DFT results

a fit to the RPA's screening (on r²SCAN's bands) run on cubic Cs2NaAsI6 [Fm-3m, no. 225] finished: inverse screening length = 1.11 Å⁻¹
a fit to the RPA's screening (on r²SCAN's bands) run on orthorhombic Rb2H2TeSe [Pmc21, no. 26] finished: inverse screening length = 1.14 Å⁻¹
a fit to the RPA's screening (on r²SCAN's bands) run on chalcopyrite ZnGeAs2 [I-42d, no. 122] finished: inverse screening length = 1.20 Å⁻¹
a fit to the RPA's screening (on r²SCAN's bands) run on rhombohedral perovskite LaGaO3 finished: inverse screening length = 1.50 Å⁻¹
a fit to the RPA's screening (on r²SCAN's bands) run on Ba2(BH4)As [R3m] finished: inverse screening length = 1.15 Å⁻¹
a fit to the RPA's screening (on r²SCAN's bands) run on orthorhombic K2Hg3Se4 [Ibam, no. 72] finished: inverse screening length = 1.18 Å⁻¹
a fit to the RPA's screening (on r²SCAN's bands) run on CsSb(OH)4 [C2] finished: inverse screening length = 1.27 Å⁻¹
a fit to the RPA's screening (on r²SCAN's bands) run on rhombohedral CaSnN2 [R-3m, no. 166] finished: inverse screening length = 1.43 Å⁻¹
a fit to the RPA's screening (on r²SCAN's bands) run on triclinic Cs4Te2Se3S [P1, no. 1] finished: inverse screening length = 1.13 Å⁻¹
a fit to the RPA's screening (on r²SCAN's bands) run on cubic Ca3AsBr3 [Pm-3m, no. 221] finished: inverse screening length = 1.18 Å⁻¹
a fit to the RPA's screening (on r²SCAN's bands) run on PN2H [Cc] finished: inverse screening length = 1.41 Å⁻¹
a fit to the RPA's screening (on r²SCAN's bands) run on Cu2Ga2Se3S [C2] finished: inverse screening length = 1.23 Å⁻¹
a fit to the RPA's screening (on r²SCAN's bands) run on BaCd2P2 [P-3m1] finished: inverse screening length = 1.24 Å⁻¹
a fit to the RPA's screening (on r²SCAN's bands) run on monoclinic CdSnSiO5 [C2/c, no. 15] finished: inverse screening length = 1.42 Å⁻¹
a fit to the RPA's screening (on r²SCAN's bands) run on monoclinic Sr2BiTaO6 [P21/c, no. 14] finished: inverse screening length = 1.35 Å⁻¹
a fit to the RPA's screening (on r²SCAN's bands) run on TlIn3Br4 [Amm2] finished: inverse screening length = 1.13 Å⁻¹